crystal; space group; case; method; remark; work function φ [eV]
ZnScMg₂; P4mm, tetragonal; (110) surface plane, film 13.3 angstroms in thickness; r²SCAN-L; -; 3.55
In3Ga2AsSb4; Imm2; (100) surface, 6.7 Å film; GGA-PBEsol; doubtful; 4.55
TiZrHf₃Se₁₀; -; chlorine substitutional on selenium (ClSe) (site 2 of 10) in a sheet, 1 in every 20 substituted; optPBE-vdW; -; 5.18
Mg4La2PtCu; Amm2; (010) surface, 8.7 Å film; HSE; -; 3.21
ZnScY₂; P4mm, tetragonal; (110) surface plane, film 9.7 angstroms in thickness; GGA-PBEsol; -; 3.17
TaNb2VC2; P3m1; (11-20) surface, 6.1 Å film; r²SCAN+SOC; -; 3.37
GaZnPdRh; -; (110)-cut slab, roughly 8 angstroms thick; BLYP; -; 4.50
PtSc₆Se₂; P6̄2m, hexagonal; (101̄0) surface plane, film 19.4 angstroms in thickness; GGA-PBEsol; -; 3.33
CoNbGe; F4̄3m, cubic; (110) surface plane, film 6.0 angstroms in thickness; r²SCAN; -; 4.31
GaPt₂Mg; P6₃/mmc, hexagonal; (101̄0) surface plane, film 11.0 angstroms in thickness; HSE; -; 4.44
InCu₂Pt₃; Cmmm, orthorhombic; (010) surface plane, film 6.0 angstroms in thickness; HSE; -; 4.92
Sn₃Au₃In; R3̄, rhombohedral; (101̄1) surface plane, film 13.1 angstroms in thickness; r²SCAN; -; 4.42
Ti4NbGe3; I4/mcm; (101) surface, 6.8 Å film; GGA-PBEsol; -; 3.83
Sn₄TiS₅Se₅; -; bismuth substitutional on sulfur (BiS) (site 1 of 5) in a sheet, 1 in every 10 substituted; MS-B86bl; doubtful; 4.73
Zr₂Hf₅N₂; C2/m, monoclinic; (010) surface plane, film 4.4 angstroms in thickness; r²SCAN; -; 3.42
NiScLaP₂; P6₃mc, hexagonal; (101̄0) surface plane, film 13.8 angstroms in thickness; HSE; -; 3.28
Sc₂N; R3̄m, rhombohedral; (112̄0) surface plane, film 4.8 angstroms in thickness; HSE; -; 3.15
Bi₂Ti; Fddd, orthorhombic; (010) surface plane, film 5.1 angstroms in thickness; r²SCAN+D3(BJ)-ATM; -; 4.11
Sn₂Ir; Fm3̄m, cubic; (311) surface plane, film 5.7 angstroms in thickness; HSE; -; 4.61
Zr₂S₃; C2/m, monoclinic; (010) surface plane, film 16.1 angstroms in thickness; r²SCAN; -; 4.10
IrSbAs; P2₁/c, monoclinic; (110) surface plane, film 8.5 angstroms in thickness; TASK; -; 4.45
L10 NiCo; P4/mmm, tetragonal; (110) surface plane, film 8.6 angstroms in thickness; rMGGAC; -; 4.59
PtRu₆Ta₅; Immm, orthorhombic; (010) surface plane, film 10.2 angstroms in thickness; HSE12s; -; 3.83
Hf₃Si₂; P4/mbm, tetragonal; (101) surface plane, film 9.6 angstroms in thickness; rev-vdW-DF2; -; 3.92
Cu₂YMg₂Ge₂; R3̄m, rhombohedral; (112̄0) surface plane, film 4.2 angstroms in thickness; HSE; -; 3.85
O3-CoO₂; -; two-dimensional structure, thickness 1 layer; DFT-LDA; -; 7.96
Al₃Fe₃Mn₂; Immm, orthorhombic; (010) surface plane, film 7.9 angstroms in thickness; HSE; doubtful; 4.69
Al₂Ag₂La; I4/mmm, tetragonal; (100) surface plane, film 9.0 angstroms in thickness; SOGGA; -; 3.73
Ni₂Pt₅Co₂Fe; P4/mmm, tetragonal; (110) surface plane, film 5.7 angstroms in thickness; GGA-PBEsol; -; 5.29
MoV; Pm3̄m, cubic; (110) surface plane, film 6.4 angstroms in thickness; vdW-DF3-opt2; -; 4.94
Ir₃Sc₄; R3̄m, rhombohedral; (0001) surface plane, film 21.9 angstroms in thickness; rev-vdW-DF2; -; 2.99
Al₅Cu₂; I4/mmm, tetragonal; (110) surface plane, film 9.9 angstroms in thickness; r²SCAN; -; 4.50